First-principles data

organosilicate glass (SiCOH) with one methyl group to three Si (modelled as Si30C10O55H30), reaction Si-CH3 + CH3OH → Si-OCH3 + CH4 of one molecule with one Si-CH3 bond, at one 1.83 Å bond picked as typical, with the attacked Si bonded to O at 1.61, O at 1.63, O at 1.65 and C at 1.83 Å, and the leaving C to 3 H and 1 Si at angles of 110°, 111° and 112° to the bond, with the molecule beside it, before it reacts by r²SCAN+rVV10 (remark: the glass is a bond-switching model) → r(Si_attacked–C_leaving) 1.83 Å, internuclear distance r between the attacked silicon and the oxygen of the attacking molecule 6.03 Å, internuclear distance r from the transferred H to the O of the attacking molecule 0.97 Å, distance of the transferred hydrogen atom from the leaving carbon atom 3.85 Å